Task: estimate the r²SCAN with HSE06 band edges result for a Fe substitutional on Ge (Fe_Ge) in zinc-blende GeSi (F-43m) (remark: unreliable, as a larger cell changes the relaxation energy greatly; this method missed its lab check on levels).
Answer: ⟨ħω⟩ (h⁺ capture, initial q = -1) 31 meV